First-principles data

According to r²SCAN, a single arsenic impurity atom in delta′-NbN [P63/mmc] has a heat of solution of As on N's site of 3.74 eV, a heat of solution of As on N's site at saturation of 4.79 eV and a change of volume by one atom of As on N's site of 14.2 Å³.
At the GGA-PBEsol level, a dilute As solute in HfTaN2 [Pbcm] shows a heat of solution of As on N's site of 3.57 eV, a heat of solution of As on N's site at saturation of 4.32 eV and a change of volume by one atom of As on N's site of 14.7 Å³.